DFT results

With r2SCAN+rVV10, we obtain for MnMoPAs (space group P3m1) (remark: not the ground state) a near-Fermi-level density of states (DOS, window half-width ≈ 0.2 eV) of 0.459 states/eV per atom, an average electron speed at the Fermi level of 3.533 10⁵ m/s, a spin polarisation of the electronic states near the Fermi level of -20.41 % and a maximum local spin moment of 2.552 μ_B.